| compound | space group | case | method | remark | log10 permeability in atoms/(m·s) at 100 °C | log10 permeability in atoms/(m·s) at 400 °C | log10 permeability in atoms/(m·s) at 800 °C |
|---|---|---|---|---|---|---|---|
| tantalum disilicide | P6222, hexagonal | H interstitial migration, direction of maximum diffusivity [001], in H2 at 1 bar, extrapolated from infinite dilution, quantum tunneling and compound phases not considered | r2SCAN + harmonic transition-state theory | not checked against measurements | -1.0 | 8.0 | 12.4 |